Calculated properties

| Compound | Symmetry | Theory | Average volume per atom [Å^3/atom] |
|---|---|---|---|
| Ba₂ZrSe₂S₂ | I4/mmm | r2SCAN+rVV10 | 28.9 |